Relaxed structures from a DFT study of interstitial O near the interface of amorphous HfO2 on amorphous In2O3

They can include metastable forms and reference structures, such as a clean host or a free molecule. Learned potentials proposed many of the starting structures, and made any amorphous part.

A periodic cell (Hf40In52O159, charge +1, net moment 1 μB), relaxed in HSE06:
251
Lattice="11 0 0 0 11 0 0 0 26.2338" pbc="T T T"
O 10.87 9.509 -0.001
Hf 7.729 8.119 0.224
Hf 5.614 5.491 0.328
O 9.533 7.181 0.293
O 5.787 9.458 0.296
O 10.982 4.55 0.379
In 1.812 5.65 0.487
O 3.905 6.429 0.505
O 1.014 0.867 0.586
In 9.818 0.24 0.67
O 7.718 0.882 0.756
O 2.69 3.668 0.998
O 2.715 9.708 1.1
In 4.2 8.303 1.304
In 5.709 0.357 1.395
In 0.721 2.913 1.423
O 3.764 1.291 1.602
O 6.556 7.093 1.59
O 8.646 9.375 1.653
In 10.758 8.306 1.854
O 9.866 1.99 1.964
O 1.515 7.159 2.018
In 7.908 2.88 2.053
O 5.591 4.607 2.112
In 2.08 0.174 2.448
O 6.104 2.022 2.648
In 4.204 3.087 2.675
O 0.912 4.69 2.915
O 0.236 10.103 3.026
O 8.211 4.701 3.157
O 1.293 1.95 3.313
O 4.257 7.565 3.311
In 7.49 9.302 3.315
O 5.633 10.249 3.255
In 6.446 6.001 3.434
In 10.117 5.37 3.61
In 2.39 6.451 3.72
O 10.033 7.461 3.697
In 10.249 1.574 4.021
O 3.488 4.552 4.117
O 8.227 2.081 4.156
O 7.138 7.662 4.415
O 2.657 10.591 4.505
In 6.314 0.996 4.587
O 4.306 2.062 4.628
In 1.604 3.604 4.624
In 4.219 9.082 4.789
O 10.439 3.511 4.991
In 0.771 9.58 4.986
O 7.902 10.494 4.95
O 2.24 8.062 5.195
In 8.124 3.741 5.448
O 6.335 5.11 5.418
O 1.362 5.619 5.514
In 8.891 7.613 5.558
O 10.723 0.485 5.701
O 9.208 5.599 5.68
In 4.737 3.758 5.818
In 3.253 0.894 6.114
O 5.076 10.692 6.11
O 6.544 2.462 6.184
O 1.884 2.544 6.384
O 10.322 8.919 6.423
O 4.581 7.961 6.614
In 8.996 10.615 6.672
In 10.827 4.971 6.807
In 2.642 6.777 6.903
O 7.561 7.917 7.145
O 4.127 5.244 7.222
In 5.956 6.401 7.19
In 0.491 1.499 7.53
O 4.195 2.388 7.507
O 8.789 3.02 7.504
O 1.948 10.89 7.636
O 10.211 3.187 7.824
In 5.689 9.453 7.822
In 6.056 1.535 7.962
O 1.506 5.023 8.118
O 7.412 10.87 8.074
O 10.149 0.131 8.409
O 1.484 7.679 8.356
O 9.772 5.962 8.504
In 2.955 3.667 8.569
In 0.426 9.401 8.568
O 7.115 5.281 8.695
O 4.736 0.012 9.007
In 8.161 7.297 9.065
O 5.916 7.818 9.084
O 1.554 2.155 9.415
In 8.937 4.089 9.488
In 2.743 0.369 9.642
In 0.601 6.184 9.559
O 9.627 8.82 9.617
O 6.403 2.408 9.781
In 8.64 10.9 9.987
O 3.936 4.377 10.207
In 5.979 4.436 10.239
O 1.463 9.933 10.39
O 9.323 1.966 10.593
O 10.732 4.533 10.55
In 5.572 0.831 10.946
O 6.707 10.059 10.854
In 5.656 8.069 11.137
In 0.318 2.636 11.151
O 7.937 7.394 11.16
O 7.87 4.349 11.34
O 3.572 7.441 11.253
O 3.605 1.134 11.406
O 0.566 7.082 11.403
O 5.766 5.962 11.692
In 9.758 8.283 11.732
In 2.02 8.609 11.896
O 9.116 10.304 11.976
In 3.745 5.485 12.065
O 1.905 4.353 12.168
O 6.81 1.188 12.524
In 8.3 2.624 12.451
In 7.627 5.992 12.729
O 0.955 1.48 12.806
In 0.102 5.456 12.795
O 10.248 3.602 12.993
In 3.063 2.311 13.065
O 4.585 3.702 13.123
O 5.862 8.678 13.163
O 0.241 8.981 13.235
In 7.236 10.251 13.171
O 9.503 6.813 13.33
O 3.165 9.105 13.547
In 10.372 10.842 13.529
O 9.274 1.528 14.041
O 7.262 3.449 14.222
O 1.735 3.788 14.242
O 3.99 6.128 14.158
O 3.664 1.034 14.617
Hf 0.13 2.568 14.607
O 6.722 5.996 14.576
O 0.773 6.317 14.647
O 8.849 9.383 14.578
Hf 4.561 8.128 14.723
Hf 5.467 4.281 14.831
In 2.279 10.448 14.821
Hf 10.481 7.943 15.09
O 6.916 0.315 15.15
O 0.512 0.491 15.2
Hf 2.461 5.53 15.512
Hf 7.966 2.154 15.642
O 9.72 3.543 15.71
O 1.225 8.786 15.667
O 6.276 8.428 15.782
O 3.629 3.895 15.94
O 3.894 9.747 16.065
Hf 4.952 0.622 16.194
O 9.217 6.465 16.218
O 5.921 2.582 16.271
O 3.368 7.194 16.323
Hf 7.171 6.805 16.464
Hf 8.091 10.014 16.464
O 9.175 0.756 16.604
O 0.961 2.446 16.584
O 5.744 5.334 16.723
O 10.001 9.179 16.836
Hf 9.406 4.695 17.293
Hf 0.132 0.805 17.421
O 1.761 5.066 17.351
Hf 2.27 8.525 17.372
O 8.051 3.193 17.499
O 6.278 10.701 17.476
O 3.676 1.153 17.627
Hf 2.607 3.141 17.644
O 7.81 8.335 17.776
O 1.5 10.403 17.865
Hf 6.27 3.965 18.027
O 0.684 7.474 18.117
O 7.679 5.588 18.26
O 4.429 3.417 18.568
O 10.638 4.44 18.779
Hf 9.925 8.592 18.809
O 8.521 10.336 18.808
O 1.518 1.678 18.946
O 10.098 1.56 19.049
Hf 6.595 9.66 19.119
O 3.183 9.052 19.17
Hf 2.945 0.151 19.372
Hf 1.224 5.822 19.357
O 5.844 7.834 19.381
O 2.155 3.895 19.627
O 3.15 6.29 19.558
O 9.056 7.187 19.912
O 4.983 10.697 19.923
Hf 0.257 2.923 20.141
O 6.15 4.451 20.095
Hf 7.153 6.389 20.225
O 10.521 9.887 20.238
Hf 8.969 0.57 20.431
Hf 4.112 3.648 20.533
Hf 4.032 7.683 20.495
O 7.23 1.782 20.616
O 0.499 7.407 20.625
O 3.69 1.682 20.785
O 7.218 10.23 21.051
O 0.299 4.889 21.175
O 1.943 10.74 21.21
O 8.44 5.115 21.295
O 9.614 2.445 21.358
Hf 5.65 0.755 21.538
O 5.474 6.646 21.492
Hf 0.852 9.082 21.715
Hf 7.454 3.478 21.849
Hf 9.918 6.51 21.837
O 1.12 2.453 21.988
O 3.212 4.698 21.981
O 7.802 7.563 22.012
O 2.787 8.074 22.028
O 5.388 2.834 22.152
O 9.347 0.089 22.38
O 10.019 8.493 22.632
O 4.275 10.93 22.742
Hf 2.496 1.058 22.811
Hf 8.055 9.535 22.886
Hf 1.339 4.427 23.002
O 6.454 4.784 23.192
O 0.701 6.451 23.161
Hf 10.245 1.751 23.296
Hf 6.441 6.813 23.364
O 6.8 0.311 23.527
O 8.231 2.777 23.537
Hf 4.443 4.388 23.625
O 6.151 8.842 23.625
O 0.843 0.582 23.833
O 3.009 2.814 23.817
O 1.148 9.026 23.813
O 9.294 6.238 23.916
O 4.534 6.433 23.945
O 10.786 3.617 23.989
Hf 2.607 7.309 23.988
O 2.499 5.213 24.506
Hf 5.025 10.301 24.545
Hf 10.472 7.858 24.682
O 8.578 8.974 24.787
O 3.152 0.444 24.875
O 3.501 8.919 24.927
O 9.371 1.103 25.041
Hf 7.445 1.746 25.112
In 9.419 4.67 25.28
O 6.892 6.564 25.377
O 4.987 3.878 25.518
Hf 1.748 10.132 25.521
O 5.494 1.115 25.594
O 1.264 7.338 25.586
In 3.549 2.251 25.88
O 7.854 3.592 26.207

A periodic cell (Hf40In52O159, charge +1, net moment 1 μB), relaxed in HSE06:
251
Lattice="11 0 0 0 11 0 0 0 26.2338" pbc="T T T"
O 10.87 9.497 0.011
Hf 7.727 8.115 0.229
Hf 5.642 5.465 0.342
O 9.534 7.16 0.286
O 5.79 9.435 0.302
O 10.997 4.55 0.413
In 1.829 5.652 0.5
O 3.93 6.407 0.511
In 9.822 0.232 0.647
O 1.033 0.846 0.583
O 7.727 0.871 0.745
O 2.708 3.658 0.999
O 2.728 9.692 1.099
In 4.199 8.28 1.317
In 5.722 0.332 1.395
In 0.749 2.896 1.426
O 3.775 1.268 1.6
O 6.596 7.063 1.607
O 8.663 9.351 1.663
O 9.897 1.971 1.938
In 10.768 8.287 1.867
In 7.931 2.848 2.048
O 1.547 7.168 2.035
O 5.603 4.589 2.127
In 2.102 0.148 2.454
O 6.112 2.007 2.631
In 4.211 3.063 2.68
O 0.98 4.704 2.936
O 0.257 10.078 3.053
O 8.235 4.661 3.198
O 1.326 1.929 3.306
O 4.284 7.531 3.32
In 7.528 9.25 3.336
O 5.673 10.213 3.255
In 6.461 5.979 3.446
In 10.161 5.326 3.645
In 2.404 6.414 3.742
O 10.047 7.416 3.712
In 10.281 1.501 3.993
O 8.254 1.994 4.103
O 3.506 4.522 4.141
O 7.167 7.622 4.455
O 2.699 10.536 4.497
In 6.342 0.952 4.552
O 4.32 2.022 4.612
In 1.607 3.575 4.65
In 4.262 9.041 4.803
O 10.441 3.459 4.901
In 0.815 9.536 5.008
O 7.938 10.437 4.969
O 2.279 8.011 5.231
In 8.173 3.692 5.374
O 6.369 5.074 5.413
O 1.373 5.573 5.573
In 8.931 7.551 5.588
O 10.768 0.428 5.688
In 4.767 3.725 5.801
O 9.26 5.538 5.758
In 3.28 0.852 6.095
O 6.576 2.436 6.116
O 5.133 10.676 6.12
O 1.911 2.503 6.393
O 10.375 8.851 6.454
O 4.645 7.928 6.615
In 9.049 10.564 6.672
In 10.875 4.962 6.929
In 2.677 6.735 6.953
O 4.182 5.205 7.238
In 6.013 6.348 7.172
O 7.629 7.817 7.208
O 8.834 2.832 7.359
In 0.528 1.424 7.531
O 4.242 2.338 7.471
O 1.999 10.84 7.613
O 10.222 3.094 7.718
In 6.077 1.42 7.834
In 5.751 9.367 7.843
O 7.451 10.792 8.063
O 1.576 4.966 8.182
O 10.197 0.046 8.409
In 2.998 3.578 8.547
O 1.599 7.611 8.477
O 10.034 6.13 8.554
In 0.409 9.258 8.614
O 7.208 5.196 8.679
O 4.773 10.969 8.951
In 8.209 7.166 9.142
O 5.924 7.708 9.103
O 1.562 2.129 9.406
In 8.592 3.544 9.418
In 2.746 0.304 9.603
O 6.584 2.413 9.601
O 9.578 8.797 9.671
In 0.881 6.04 9.803
In 8.682 10.79 9.992
O 10.286 4.551 10.116
O 3.987 4.195 10.219
In 5.96 4.491 10.226
O 1.442 9.924 10.392
O 9.339 1.867 10.597
In 5.665 0.801 10.792
O 6.715 9.995 10.818
In 0.355 2.878 11.076
O 7.894 7.325 11.21
O 3.501 7.418 11.24
In 5.617 8.01 11.152
O 3.707 1.021 11.313
O 7.739 4.255 11.355
O 1.621 4.769 11.496
O 0.459 7.174 11.465
O 5.689 5.933 11.735
In 9.683 8.261 11.816
In 1.966 8.618 11.916
In 3.62 5.434 12.009
O 9.046 10.288 12.044
In 8.283 2.593 12.445
O 6.748 1.195 12.47
In 7.625 5.892 12.75
O 1.104 1.753 12.753
O 10.219 3.682 12.806
In 3.157 2.141 12.953
In 0.197 5.522 12.978
O 4.406 3.721 13.123
O 5.786 8.694 13.153
In 7.134 10.26 13.162
O 0.18 9.027 13.314
O 9.474 6.783 13.403
O 3.11 9.103 13.559
In 10.207 10.809 13.681
O 9.277 1.612 14.019
O 7.176 3.467 14.185
O 3.953 6.121 14.163
O 1.486 4.121 14.263
Hf 0.168 2.675 14.543
O 3.681 1.012 14.596
O 6.687 6.009 14.583
O 8.769 9.399 14.622
Hf 4.51 8.13 14.733
Hf 5.384 4.322 14.82
O 0.778 6.518 14.756
In 2.248 10.468 14.82
O 6.891 0.361 15.138
O 0.518 0.58 15.126
Hf 10.45 8.004 15.156
Hf 2.418 5.547 15.533
Hf 7.942 2.217 15.622
O 9.686 3.624 15.641
O 1.179 8.904 15.732
O 6.221 8.448 15.784
O 3.573 3.888 15.92
O 3.863 9.78 16.077
Hf 4.929 0.644 16.205
O 5.894 2.616 16.274
O 9.186 6.518 16.252
O 3.335 7.242 16.33
Hf 7.13 6.833 16.462
Hf 8.044 10.067 16.493
O 9.152 0.803 16.569
O 0.925 2.481 16.566
O 5.691 5.354 16.712
O 9.973 9.269 16.869
Hf 9.391 4.73 17.271
Hf 0.103 0.842 17.406
O 1.745 5.092 17.382
Hf 2.251 8.568 17.386
O 8.037 3.233 17.472
O 6.249 10.732 17.484
O 3.647 1.185 17.626
Hf 2.571 3.163 17.648
O 7.776 8.372 17.773
O 1.472 10.45 17.899
Hf 6.24 3.989 18.012
O 0.651 7.509 18.119
O 7.64 5.613 18.247
O 4.397 3.454 18.563
O 10.609 4.465 18.774
Hf 9.904 8.623 18.82
O 8.483 10.376 18.808
O 1.491 1.72 18.938
O 10.076 1.578 19.041
Hf 6.566 9.683 19.133
O 3.164 9.086 19.186
Hf 2.916 0.184 19.378
Hf 1.199 5.847 19.36
O 5.822 7.857 19.384
O 2.131 3.922 19.642
O 3.123 6.319 19.564
O 9.03 7.208 19.909
O 4.963 10.733 19.922
Hf 0.232 2.952 20.139
O 6.13 4.464 20.089
Hf 7.132 6.403 20.219
O 10.485 9.909 20.254
Hf 8.951 0.591 20.434
Hf 4.089 3.672 20.532
Hf 4.011 7.706 20.5
O 7.212 1.798 20.618
O 0.473 7.433 20.631
O 3.663 1.708 20.792
O 7.196 10.242 21.06
O 0.272 4.911 21.18
O 1.916 10.764 21.212
O 8.42 5.133 21.29
O 9.595 2.465 21.354
Hf 5.633 0.777 21.543
O 5.459 6.663 21.489
Hf 0.833 9.103 21.726
Hf 7.437 3.495 21.848
Hf 9.895 6.529 21.84
O 1.097 2.475 21.993
O 3.194 4.715 21.988
O 7.792 7.575 22.018
O 2.766 8.096 22.031
O 5.37 2.85 22.152
O 9.328 0.11 22.385
O 10.006 8.509 22.641
O 4.261 10.939 22.741
Hf 2.48 1.075 22.814
Hf 8.046 9.548 22.893
Hf 1.321 4.443 23.007
O 6.438 4.797 23.191
O 0.69 6.467 23.165
Hf 10.234 1.773 23.293
Hf 6.424 6.824 23.364
O 6.788 0.323 23.532
O 8.212 2.784 23.532
Hf 4.428 4.397 23.629
O 6.144 8.852 23.627
O 0.827 0.596 23.829
O 3.001 2.821 23.823
O 1.137 9.036 23.821
O 9.289 6.245 23.918
O 4.516 6.445 23.933
O 10.772 3.636 24.005
Hf 2.595 7.316 23.986
O 2.488 5.219 24.512
Hf 5.015 10.304 24.542
Hf 10.47 7.863 24.686
O 8.575 8.983 24.797
O 3.145 0.446 24.872
O 3.497 8.921 24.923
O 9.365 1.119 25.036
Hf 7.439 1.755 25.108
In 9.43 4.702 25.317
O 6.88 6.571 25.377
O 4.997 3.872 25.513
Hf 1.751 10.13 25.531
O 5.493 1.107 25.601
O 1.265 7.34 25.595
In 3.561 2.243 25.882
O 7.853 3.608 26.22

A periodic cell (Hf40In52O159), relaxed in HSE06:
251
Lattice="11 0 0 0 11 0 0 0 26.2338" pbc="T T T"
O 10.874 9.491 0.014
Hf 7.719 8.119 0.233
Hf 5.565 5.507 0.331
O 9.521 7.165 0.299
O 5.788 9.457 0.284
O 10.977 4.547 0.408
O 3.868 6.458 0.512
In 9.825 0.226 0.643
O 1.036 0.844 0.572
In 1.789 5.669 0.568
O 7.725 0.852 0.737
O 2.695 3.67 0.99
O 2.745 9.699 1.103
In 5.714 0.351 1.389
In 0.743 2.897 1.42
In 4.235 8.302 1.372
O 3.766 1.283 1.593
O 6.508 7.125 1.605
O 8.652 9.349 1.67
O 9.888 1.965 1.916
In 10.742 8.31 1.89
In 7.925 2.853 2.033
O 5.549 4.631 2.11
O 1.523 7.21 2.068
In 2.1 0.159 2.453
O 6.095 2.036 2.607
In 4.187 3.081 2.685
O 0.972 4.739 2.909
O 8.206 4.684 3.128
O 0.233 10.12 3.054
O 5.659 10.224 3.236
O 1.327 1.95 3.289
In 7.513 9.264 3.348
In 6.452 5.984 3.44
O 4.254 7.544 3.36
In 10.128 5.337 3.611
O 10.03 7.431 3.717
In 2.37 6.441 3.78
In 10.264 1.496 3.965
O 8.227 2.003 4.081
O 3.475 4.523 4.15
O 7.173 7.621 4.443
O 2.687 10.556 4.49
In 6.322 0.969 4.552
O 4.33 2.025 4.609
In 1.555 3.603 4.656
O 10.399 3.462 4.802
In 4.23 9.05 4.842
In 0.802 9.577 5.018
O 7.916 10.467 4.966
O 2.251 8.041 5.269
In 8.162 3.684 5.375
O 6.354 5.075 5.403
O 1.336 5.6 5.564
In 8.926 7.558 5.616
O 10.755 0.465 5.678
O 9.217 5.532 5.689
In 4.749 3.736 5.804
In 3.272 0.87 6.102
O 6.57 2.434 6.134
O 5.108 10.674 6.124
O 1.909 2.515 6.372
O 10.351 8.9 6.433
O 4.623 7.936 6.638
In 9.034 10.606 6.669
In 10.817 5.1 6.952
In 2.661 6.76 7
O 4.177 5.221 7.236
In 6.003 6.361 7.183
O 7.575 7.874 7.18
O 8.853 2.872 7.365
In 0.529 1.451 7.534
O 4.228 2.363 7.479
O 10.256 3.151 7.623
O 1.999 10.864 7.61
In 6.059 1.451 7.874
In 5.746 9.38 7.855
O 7.433 10.82 8.06
O 1.577 5.02 8.159
O 10.075 6.459 8.346
O 10.192 0.072 8.396
In 2.98 3.617 8.557
O 1.668 7.674 8.551
In 0.374 9.243 8.612
O 7.242 5.206 8.668
O 4.763 10.992 8.989
In 8.26 7.194 9.087
O 5.933 7.717 9.107
O 1.578 2.14 9.401
In 8.648 3.55 9.441
In 2.732 0.319 9.619
O 6.586 2.417 9.641
In 0.692 6.038 9.733
O 9.56 8.868 9.698
In 8.647 10.815 9.993
O 10.377 4.411 10.12
O 4.02 4.225 10.197
In 5.998 4.503 10.217
O 1.406 9.959 10.419
O 9.31 1.821 10.63
O 6.712 10.016 10.832
In 5.63 0.815 10.86
In 0.355 2.883 11.083
O 7.919 7.319 11.178
In 5.666 8.024 11.16
O 3.563 7.441 11.27
O 3.659 1.076 11.358
O 7.773 4.256 11.367
O 0.456 7.167 11.441
O 1.652 4.751 11.54
O 5.715 5.93 11.739
In 9.688 8.273 11.811
In 1.989 8.599 11.876
In 3.634 5.434 11.977
O 9.059 10.293 12.058
O 6.758 1.178 12.51
In 8.286 2.587 12.468
O 0.984 1.609 12.732
In 7.648 5.902 12.735
O 10.232 3.667 12.892
In 0.204 5.506 12.943
In 3.077 2.189 13.02
O 4.419 3.707 13.12
O 5.821 8.7 13.176
In 7.209 10.254 13.218
O 0.201 9.057 13.291
In 10.495 10.997 13.343
O 9.492 6.793 13.389
O 3.106 9.094 13.555
O 9.28 1.562 14.031
O 7.185 3.458 14.198
O 1.575 3.974 14.247
O 3.967 6.097 14.161
O 3.655 1.015 14.615
Hf 0.133 2.669 14.604
O 6.715 6.003 14.571
O 0.774 6.46 14.725
Hf 4.511 8.107 14.71
O 8.739 9.3 14.666
Hf 5.393 4.319 14.806
In 2.252 10.438 14.845
O 0.522 0.56 15.13
Hf 10.439 8.036 15.12
O 6.9 0.352 15.157
Hf 2.419 5.519 15.516
Hf 7.942 2.201 15.631
O 9.681 3.625 15.668
O 1.191 8.85 15.727
O 6.169 8.411 15.824
O 3.595 3.878 15.936
O 3.864 9.761 16.083
Hf 4.934 0.625 16.204
O 5.899 2.598 16.282
O 9.218 6.525 16.262
O 3.328 7.206 16.32
Hf 7.145 6.832 16.44
Hf 8.083 10.065 16.48
O 9.148 0.818 16.6
O 0.901 2.458 16.608
O 5.708 5.351 16.698
O 10.027 9.332 16.893
Hf 9.39 4.739 17.291
Hf 0.097 0.785 17.404
O 1.74 5.069 17.37
Hf 2.263 8.533 17.387
O 8.037 3.234 17.482
O 6.256 10.713 17.48
O 3.662 1.171 17.632
Hf 2.575 3.14 17.645
O 7.814 8.369 17.759
O 1.511 10.424 17.884
Hf 6.239 3.985 18.001
O 0.658 7.492 18.139
O 7.641 5.615 18.247
O 4.401 3.443 18.565
O 10.61 4.452 18.787
Hf 9.908 8.611 18.814
O 8.488 10.363 18.826
O 10.092 1.547 19.05
O 1.505 1.684 18.953
Hf 6.575 9.667 19.121
O 3.176 9.055 19.192
Hf 2.926 0.158 19.373
Hf 1.206 5.828 19.365
O 5.837 7.838 19.389
O 2.135 3.9 19.636
O 3.133 6.297 19.567
O 9.042 7.19 19.911
O 4.973 10.715 19.918
Hf 0.244 2.926 20.134
O 6.138 4.451 20.088
Hf 7.141 6.388 20.222
O 10.501 9.882 20.254
Hf 8.955 0.575 20.437
Hf 4.098 3.651 20.531
Hf 4.02 7.683 20.51
O 7.219 1.78 20.619
O 0.49 7.406 20.651
O 3.672 1.688 20.794
O 7.196 10.223 21.062
O 0.284 4.892 21.184
O 1.931 10.735 21.216
O 8.428 5.117 21.295
O 9.603 2.45 21.352
Hf 5.639 0.755 21.541
O 5.469 6.646 21.504
Hf 0.844 9.08 21.735
Hf 7.443 3.478 21.844
Hf 9.904 6.513 21.844
O 1.104 2.454 21.992
O 3.204 4.7 21.982
O 7.8 7.562 22.018
O 2.777 8.062 22.047
O 5.379 2.834 22.15
O 9.334 0.09 22.384
O 10.01 8.494 22.648
O 4.268 10.922 22.739
Hf 2.489 1.056 22.811
Hf 8.046 9.533 22.891
Hf 1.328 4.428 23.008
O 6.449 4.777 23.195
O 0.678 6.444 23.183
Hf 10.243 1.754 23.288
Hf 6.449 6.802 23.377
O 6.792 0.301 23.527
O 8.222 2.762 23.523
Hf 4.433 4.386 23.626
O 6.148 8.831 23.632
O 0.835 0.573 23.822
O 3.006 2.808 23.818
O 1.139 9.012 23.833
O 9.268 6.236 23.922
O 10.778 3.616 24.002
O 4.541 6.427 23.969
Hf 2.601 7.295 24.012
O 2.499 5.207 24.499
Hf 5.02 10.291 24.547
Hf 10.466 7.848 24.697
O 8.57 8.974 24.8
O 3.148 0.438 24.871
O 3.496 8.917 24.918
O 9.372 1.094 25.025
Hf 7.446 1.736 25.103
In 9.421 4.677 25.299
O 6.884 6.555 25.399
O 4.983 3.883 25.52
Hf 1.76 10.12 25.536
O 5.491 1.115 25.586
O 1.253 7.316 25.605
In 3.554 2.245 25.88
O 7.871 3.564 26.195

A periodic cell (Hf40In52O159), relaxed in HSE06:
251
Lattice="11 0 0 0 11 0 0 0 26.2338" pbc="T T T"
O 10.872 9.501 0.001
Hf 7.73 8.115 0.222
Hf 5.6 5.495 0.323
O 9.532 7.174 0.292
O 5.789 9.458 0.294
O 10.978 4.545 0.381
In 1.807 5.648 0.498
O 3.896 6.435 0.507
O 1.018 0.859 0.584
In 9.822 0.232 0.668
O 7.721 0.872 0.755
O 2.689 3.664 0.994
O 2.723 9.703 1.101
In 4.213 8.302 1.321
In 5.709 0.356 1.396
In 0.723 2.906 1.422
O 3.763 1.287 1.601
O 6.538 7.103 1.589
O 8.647 9.369 1.652
In 10.758 8.302 1.859
O 9.869 1.98 1.96
In 7.91 2.874 2.047
O 1.516 7.159 2.026
O 5.583 4.613 2.106
In 2.083 0.166 2.45
O 6.102 2.024 2.64
In 4.203 3.085 2.675
O 0.921 4.688 2.904
O 0.24 10.096 3.029
O 8.212 4.703 3.126
O 5.636 10.246 3.25
O 1.295 1.945 3.306
O 4.255 7.566 3.325
In 7.495 9.301 3.318
In 6.453 5.995 3.431
In 10.119 5.359 3.599
In 2.39 6.45 3.731
O 10.024 7.45 3.687
In 10.248 1.567 4.02
O 8.223 2.079 4.144
O 3.486 4.547 4.113
O 7.139 7.659 4.412
O 2.661 10.587 4.505
In 6.313 0.993 4.589
O 4.312 2.057 4.623
In 1.599 3.602 4.624
In 4.221 9.078 4.809
O 7.908 10.499 4.946
O 10.436 3.507 4.959
In 0.775 9.584 4.997
O 2.242 8.06 5.208
In 8.125 3.733 5.443
O 6.344 5.103 5.41
O 1.359 5.618 5.509
In 8.892 7.6 5.561
O 10.722 0.479 5.698
O 9.206 5.587 5.655
In 4.742 3.755 5.814
In 3.257 0.89 6.12
O 5.079 10.689 6.112
O 6.547 2.454 6.185
O 1.881 2.527 6.367
O 10.32 8.911 6.414
O 4.585 7.969 6.633
In 8.995 10.603 6.678
In 10.826 4.999 6.813
In 2.642 6.775 6.921
O 7.566 7.911 7.145
O 4.136 5.254 7.193
In 5.961 6.4 7.205
In 0.495 1.492 7.536
O 4.197 2.389 7.495
O 8.802 2.997 7.472
O 1.952 10.884 7.639
O 10.221 3.188 7.783
In 5.688 9.452 7.851
In 6.053 1.531 7.97
O 1.521 5.024 8.113
O 7.41 10.862 8.072
O 10.15 0.12 8.404
O 9.805 6.01 8.448
O 1.494 7.674 8.378
In 2.961 3.662 8.576
In 0.431 9.394 8.591
O 7.154 5.269 8.688
O 4.73 0.019 9.012
In 8.19 7.293 9.066
O 5.934 7.801 9.092
O 1.556 2.164 9.389
In 8.909 4.041 9.461
In 0.608 6.155 9.58
O 9.632 8.827 9.633
In 2.741 0.386 9.662
O 6.438 2.397 9.779
In 8.641 10.912 10.004
O 4.02 4.416 10.117
In 6.023 4.442 10.256
O 1.467 9.943 10.402
O 10.626 4.555 10.5
O 9.355 1.959 10.587
O 6.696 10.066 10.851
In 5.559 0.849 10.972
In 0.382 2.746 11.153
O 3.589 7.446 11.248
O 7.947 7.38 11.164
In 5.676 8.047 11.158
O 7.87 4.332 11.343
O 3.592 1.192 11.41
O 0.585 7.084 11.411
O 5.769 5.951 11.727
In 9.771 8.261 11.75
O 1.906 4.329 11.905
In 2.03 8.602 11.893
In 3.702 5.452 11.993
O 9.113 10.288 11.988
In 8.336 2.619 12.445
O 6.835 1.19 12.518
In 7.673 5.963 12.734
O 0.932 1.5 12.813
In 0.244 5.412 12.828
O 10.252 3.615 12.993
In 2.964 2.427 13.063
O 4.563 3.715 13.113
O 5.859 8.692 13.174
O 0.241 9.01 13.237
In 7.245 10.253 13.178
O 9.551 6.788 13.331
O 3.157 9.113 13.547
In 10.416 10.902 13.471
O 9.25 1.523 14.049
O 7.243 3.464 14.206
O 3.986 6.111 14.156
O 1.63 3.829 14.418
O 3.637 1.089 14.604
O 6.746 6.011 14.574
O 0.812 6.388 14.642
O 8.83 9.358 14.601
Hf 0.123 2.599 14.656
Hf 4.545 8.118 14.718
Hf 5.453 4.309 14.807
In 2.28 10.481 14.802
O 6.895 0.321 15.146
Hf 10.489 7.965 15.075
O 0.506 0.503 15.209
Hf 2.453 5.498 15.51
Hf 7.947 2.175 15.632
O 9.681 3.572 15.71
O 1.219 8.823 15.671
O 6.241 8.423 15.802
O 3.657 3.892 15.966
O 3.887 9.768 16.047
Hf 4.935 0.637 16.167
O 9.238 6.492 16.24
O 5.918 2.59 16.27
O 3.363 7.202 16.322
Hf 7.175 6.817 16.449
Hf 8.085 10.034 16.457
O 9.141 0.781 16.612
O 0.888 2.422 16.675
O 5.742 5.356 16.712
O 10.028 9.273 16.867
Hf 9.396 4.708 17.303
Hf 0.092 0.75 17.431
O 1.758 5.058 17.363
Hf 2.266 8.527 17.357
O 8.035 3.209 17.507
O 6.262 10.706 17.47
O 3.663 1.155 17.619
Hf 2.592 3.121 17.634
O 7.829 8.351 17.767
O 1.518 10.398 17.883
Hf 6.248 3.975 18.007
O 0.68 7.475 18.119
O 7.667 5.602 18.257
O 4.419 3.406 18.573
O 10.625 4.443 18.794
Hf 9.917 8.596 18.798
O 8.504 10.347 18.825
O 1.514 1.648 18.991
O 10.085 1.55 19.061
Hf 6.585 9.668 19.109
O 3.19 9.033 19.17
Hf 1.225 5.812 19.349
Hf 2.936 0.143 19.364
O 5.85 7.834 19.384
O 2.145 3.881 19.625
O 3.158 6.258 19.578
O 9.059 7.179 19.912
O 4.979 10.706 19.918
Hf 0.255 2.911 20.135
O 6.145 4.45 20.09
Hf 7.153 6.386 20.216
O 10.52 9.877 20.236
Hf 8.958 0.57 20.439
Hf 4.103 3.648 20.528
Hf 4.031 7.672 20.492
O 7.226 1.779 20.625
O 0.508 7.393 20.633
O 3.688 1.681 20.799
O 7.201 10.227 21.06
O 0.299 4.882 21.185
O 1.95 10.723 21.22
O 8.436 5.114 21.298
O 9.61 2.444 21.364
Hf 5.639 0.756 21.532
O 5.478 6.639 21.496
Hf 0.853 9.071 21.713
Hf 7.452 3.476 21.848
Hf 9.92 6.504 21.831
O 1.112 2.444 21.996
O 3.206 4.693 21.987
O 7.803 7.564 22.012
O 2.792 8.06 22.033
O 5.386 2.837 22.155
O 9.346 0.082 22.385
O 10.021 8.486 22.632
O 4.279 10.924 22.746
Hf 2.495 1.05 22.808
Hf 8.052 9.529 22.884
Hf 1.336 4.421 23.003
O 6.457 4.777 23.201
O 0.695 6.445 23.172
Hf 10.248 1.747 23.294
Hf 6.447 6.805 23.361
O 6.804 0.301 23.542
O 8.229 2.769 23.536
Hf 4.444 4.379 23.623
O 6.152 8.831 23.634
O 0.844 0.574 23.836
O 3.01 2.805 23.82
O 1.15 9.017 23.814
O 9.287 6.233 23.914
O 10.784 3.61 23.995
O 4.54 6.424 23.954
Hf 2.61 7.3 23.991
O 2.498 5.207 24.508
Hf 5.028 10.295 24.548
Hf 10.474 7.848 24.679
O 8.581 8.969 24.788
O 3.154 0.435 24.876
O 3.502 8.912 24.925
O 9.375 1.099 25.042
Hf 7.448 1.735 25.108
In 9.415 4.664 25.279
O 6.894 6.558 25.381
O 4.983 3.877 25.52
Hf 1.752 10.121 25.52
O 5.492 1.115 25.596
O 1.264 7.333 25.59
In 3.548 2.245 25.879
O 7.857 3.58 26.202
